1. Ca2LaGaS5 (space group P21/m): r²SCAN magnetic moment per atom 0.00 μ_B/atom
2. rhombohedral TiVRu₄Ge₂ (space group R-3m): r²SCAN density ρ 9.90 g cm⁻³, E_compound − E_competing phases 1 meV atom⁻¹, cohesive energy 5.88 eV per atom, density of states at the Fermi level 0.06 per eV per atom